Computed values

Within r²SCAN, orthorhombic ordered In$_{0.8}$Al$_{0.2}$N (Pna2$_1$) is found to have a net magnetization of 0.00 μB/atom.
Within r²SCAN, cubic KBaNb2O6 (Fm-3m) is found to have a calculated VBM–CBM gap of 0.00 eV.
Zn2N (P-3m1) was studied in r²SCAN, where its heat of formation equals 0.03 eV per atom.
Within AFQMC on cohesion (with the RPA's size correction), PbZrO3 (R3c) is found to have an E$_{coh}$ (AFQMC) of 6.29 eV per atom and a relative correlation contribution to the cohesive energy of 39 %.
Within G0W0 from HSE06 with spin-orbit coupling, orthorhombic LiHgBi intermetallic (Pnma) (start: HSE06) is found to have a G0W0 class margin of 0.52 eV, an E$_{inv}$ (G0W0, negative for inverted bands) of -0.52 eV and a lasting inversion energy from one-shot GW of -0.52 eV.
hexagonal calcium iron oxide (Ca$_3$FeO$_5$) (P6$_3$/mmc) was studied in HSE, where its calculated VBM–CBM gap equals 1.44 eV.
Within r2SCAN+rVV10, Mn2Sc2Se5 (C2/c) is found to have a maximum atomic magnetic moment μ$_{max}$ of 4.27 μ_B, a saturation magnetic polarisation J$_s$ of 0.00 T and an energy of the lowest non-ferromagnetic order relative to the ferromagnetic state of -93 meV per magnetic atom.
Within r2SCAN+U, rhombohedral ZnNi$_3$FeRuO$_8$ (R3m) is found to have a maximum atomic magnetic moment μ$_{max}$ of 3.73 μ_B, a saturation magnetic polarisation J$_s$ of 0.00 T and an energy of the lowest non-ferromagnetic order relative to the ferromagnetic state of -144 meV per magnetic atom.
Within r2SCAN+U+rVV10, V2WO7 (P21/c) is found to have a maximum atomic magnetic moment μ$_{max}$ of 0.78 μ_B, a saturation magnetic polarisation J$_s$ of 0.00 T and an energy of the lowest non-ferromagnetic order relative to the ferromagnetic state of -1 meV per magnetic atom.
The (0001) facet of hexagonal titanium manganese germanide (TiMnGe) (P-62m) was studied in r²SCAN, where its surface energy γ equals 1.95 J/m².
orthorhombic Ca$_2$Ga(CN$_2$)$_2$N (Pmmn) was studied in r²SCAN, where its heat of formation equals -0.74 eV per atom.
Within r²SCAN, trigonal aluminum oxide (Al$_3$O$_4$) (P-3m1) is found to have a D$_{calc}$ of 2.94 g cm⁻³, a ΔE vs. competing phases of 395 meV per atom, an E$_{coh}$ of 5.92 eV per atom and a DOS(E$_F$) of 0.11 per eV per atom.